Simulation summary

Task: estimate the r2SCANh result for Bi2NiO6 (No. 136).
Answer: energy of formation -1.00 eV/atom